r²SCAN+rVV10 gives tetragonal Cu2Ge2Tm [I4/mmm] a second-largest principal plasma energy ħω_p as a fraction of the largest of 1, a planar-surface αs of 44 %, a light transmittance τv of a layer of thickness 10 nm under daylight illumination of 30 %, a LSPR quality factor −ε′/ε″ (λ = 633 nm) of 0.13, a reflectance R at λ = 633 nm of 52 % and a ΔR between polarizations at 633 nm of 12 points.
r²SCAN, quasi-harmonic to first order predicts that orthorhombic Li4O4Pb [Cmcm] has a mean linear thermal expansion coefficient at 300 K from r2SCAN of 15.1 ppm/K, a mean αL (r²SCAN, 300–1000 K) of 19.0 ppm/K, a Grüneisen γ (300 K, r²SCAN) of 1.08 and an isochoric temperature derivative of pressure at 300 K from r2SCAN of 3.03 MPa/K.